Within r2SCAN+U, RbLuFeO3 (Cmcm) is found to have a d_NN(Fe–O) of 1.96 Å, a d_NN(Lu–O) of 2.25 Å and a d_NN(Rb–O) of 2.96 Å.